With HSE, we obtain for BaSrCa2Cl8 in #10 a calculated direct band gap of 6.70 eV and a calculated Eg (with SOC) of 6.67 eV. Calculations on SnSiSe4 in #112 with r2SCAN+rVV10 yield a calculated direct band gap of 0.79 eV and a calculated Eg (with SOC) of 0.69 eV. With GW (G₀W₀@r2SCAN), we obtain for BaSbO2Cl in #63 a calculated direct band gap of 4.85 eV, a QP weight at the VBM of 0.79, a quasiparticle residue at the bottom of the conduction band of 0.83, a calculated Eg (with SOC) of 4.83 eV and a calculated smallest direct gap including spin–orbit coupling (SOC) of 4.84 eV. Calculations on LaMgCrSnO6 in #7 with HSE yield a calculated direct band gap of 4.09 eV and a calculated Eg (with SOC) of 4.09 eV. With HSE, we obtain for barium fluorapatite (Ba5(PO4)3F) a calculated direct band gap of 6.95 eV and a calculated Eg (with SOC) of 6.92 eV. Calculations on FrCrF6 in C2/m with HSE yield a calculated direct band gap of 2.93 eV and a calculated Eg (with SOC) of 2.90 eV. With r2SCAN+rVV10, we obtain for Pb3Cu2I8 in #12 a calculated direct band gap of 2.28 eV and a calculated Eg (with SOC) of 1.65 eV. Calculations on Tl3Sc3NpSe8 in #166 with HSE yield a calculated direct band gap of 1.23 eV. With r2SCAN+rVV10, we obtain for RbGeIBr2 in #11 a calculated direct band gap of 2.97 eV and a calculated Eg (with SOC) of 2.75 eV. With r2SCAN+rVV10, we obtain for Rb2K2SI2 in I4/mmm a calculated direct band gap of 1.79 eV and a calculated Eg (with SOC) of 1.76 eV. Calculations on CrMoF5 in #14 with HSE yield a calculated direct band gap of 3.98 eV. With HSE, we obtain for C2H5NO in #161 a calculated direct band gap of 6.61 eV and a calculated Eg (with SOC) of 6.61 eV. With GW (G₀W₀@r2SCAN), we obtain for K3CaHP2O8 in #12 a calculated direct band gap of 8.48 eV, a QP weight at the VBM of 0.81 and a quasiparticle residue at the bottom of the conduction band of 0.88. With HSE, we obtain for FeVSbO6 in #102 a calculated direct band gap of 3.10 eV and a calculated Eg (with SOC) of 3.09 eV. Calculations on Hf2NiPdSn2 in #6 with r²SCAN yield a calculated direct band gap of 0.36 eV and a calculated Eg (with SOC) of 0.27 eV. Calculations on C8H24Cu5N34 in #2 with HSE yield a calculated direct band gap of 2.56 eV.